Computed values

Formula & System & Functional & Remark & Lowest segregation energy E_seg,min with respect to the most stable solute site in bulk Ru (negative if bound) [eV] \\
\hline
C-doped (10-11)[1-210] symmetric tilt grain boundary in hcp Ru & 1.52 solutes per nm² of boundary & PBEsol & the same calculation in r2SCAN missed its lab check & -0.45 \\